formula	symmetry	system	functional	remark	result
Ti5Zn2Sn	I4/mmm	-	r²SCAN	-	slope of ln(magnetic moment) vs. ln(volume) 1.44; bulk modulus 115 GPa
tetragonal TbScGe	No. 139	-	r²SCAN	-	magnetic moment at the terbium sites with 4f moments omitted 0.20 Bohr magnetons; magnetic moment at the scandium sites with 4f moments omitted 0.26 Bohr magnetons; magnetic moment at the germanium sites with 4f moments omitted -0.05 Bohr magnetons
tetragonal La2Cu3Zn4Ga	No. 115	-	r²SCAN	-	ρλ along the worst axis 33.6 ×10⁻¹⁶ Ω m²
Cu5Au6As	Immm	-	r²SCAN	-	Im ε_inter at ħω = 3 eV 9.5; Im ε_inter at ħω = 5 eV 5.6
hexagonal IrNb3Te6	No. 182	-	r²SCAN	-	avg. Bader vol. (Ir) 19.8 Å^3; avg. Bader vol. (Nb) 16.4 Å^3; avg. Bader vol. (Te) 28.9 Å^3
tetragonal Ni9IrPt2	No. 123	-	r²SCAN	-	intraband plasma frequency 5.81 eV; v_F,rms 3.55 ×10⁵ m/s; ρ_0λ product 7.30 ×10⁻¹⁶ Ω m²; lowest free-carrier plasma energy 5.54 eV; Drude plasma energy (maximum over directions) 5.94 eV; best-axis ρλ 6.62 ×10⁻¹⁶ Ω m²
Pt2B	Fddd	-	r²SCAN	-	avg. Bader vol. (Pt) 16.7 Å^3; avg. Bader vol. (B) 6.0 Å^3
orthorhombic TiSb	No. 63	-	r²SCAN	-	density of states at the Fermi level 0.57 per eV per atom
monoclinic Zr2Ni6Cu	No. 12	-	r²SCAN	-	unscreened Drude plasma energy 3.16 eV; minimum principal-axis bare plasma energy ħω_p,min 2.89 eV; lowest plasmon energy 14.24 eV; plasmonic quality factor −ε_1/ε_2 at 633 nm 0.33; α_s (opaque sample) 36 %; T_vis of a 10 nm film 22 %
tetragonal U(P2S6)2	No. 88	-	r2SCAN+rVV10	-	net magnetization 0.1 μ_B/atom
tetragonal PdAg3	No. 139	-	r²SCAN	-	calculated energy band gap 0.0 eV
tetragonal BaPr2In2O7	No. 136	-	r2SCAN shifted to the HSE06 gap	4f levels left out	energy at which direct absorption first reaches 1 per micrometre 4.58 eV; calculated absorption onset relative to the band gap 0.55 eV; energy at which direct absorption first reaches 10 per micrometre 5.24 eV; linear absorption coefficient (direct transitions, 589 nm) 0.00 per μm; ideal solar conversion efficiency of a 0.5 micron thick PV cell without phonon-assisted absorption 0.0 %
trigonal LiAgTeCl6	No. 163	-	r2SCAN+rVV10	-	m_e* 1.20 mₑ
monoclinic Ba2In2Sn2As	No. 12	-	r²SCAN	-	principal component of the electric field gradient at the barium site -4.45 ×10²¹ V/m²; Ba quadrupolar asymmetry parameter η_Q 0.93; magnitude of e²qQ/h at the Ba site 25.4 MHz; highest-frequency Ba NQR line 14.4 MHz; principal component of the electric field gradient at the indium site -8.80 ×10²¹ V/m²; In quadrupolar asymmetry parameter η_Q 0.31
orthorhombic HfPt5	No. 65	-	r²SCAN	-	DOS at the Fermi level (SOC included) 0.62 per eV per atom; cohesive energy E_c including the spin-orbit interaction 6.05 eV per atom
orthorhombic CrSeBr	No. 59	-	r2SCAN+rVV10	-	in-plane hole mass 0.15 mₑ; density-of-states mass m_d* for holes 0.73 mₑ; N_v at room temperature 1.6e+19 cm⁻³; VB1–VB2 splitting in the spin channel of the VBM 0.14 eV; energy separation between the spin-up and spin-down valence-band maxima 0.09 eV
rhombohedral K4Ce3InSe8	No. 166	-	r2SCAN+rVV10	-	spin polarization of the current -2 %
K2Cu3As4O12	C2/m	-	r2SCAN+U	-	minimum As–O interatomic distance 1.66 Å; minimum Cu–O interatomic distance 1.95 Å; minimum K–O interatomic distance 2.79 Å
monoclinic PbTiSiO5	No. 15	-	r²SCAN	-	E_f -2.7 eV per atom
Hf4V3Mn5	Amm2	-	r²SCAN	-	bulk elastic modulus 110 GPa
wurtz-stannite Ag2CdSnS4	-	-	r2SCAN+rVV10	-	number of electrons in occupied 4d states per Ag atom 9.8; occupied Ag 4d band centre relative to the VBM -3.05 eV; number of electrons in occupied 4d states per Cd atom 10; occupied Cd 4d band centre relative to the VBM -8.36 eV; number of electrons in occupied 5s states per Sn atom 1.2; occupied Sn 5s band centre relative to the VBM -8.94 eV
orthorhombic Cs3NdCl6	No. 57	-	r2SCAN+rVV10	4f levels left out	calculated smallest direct gap 5.32 eV
EuSnP	P4/nmm	151Eu Mössbauer spectrum	r2SCAN+rVV10	-	Eu isomer shift relative to EuF3 -8.5 mm/s; eQV_zz(Eu) 17.51 mm/s; principal component of the electric field gradient at the europium site 13.9 ×10²¹ V/m²; Eu quadrupolar asymmetry parameter η_Q 0.00
tetragonal Y5Al2Te	No. 140	-	r²SCAN	-	avg. Bader vol. (Y) 20.9 Å^3; avg. Bader vol. (Al) 34.8 Å^3; avg. Bader vol. (Te) 41.7 Å^3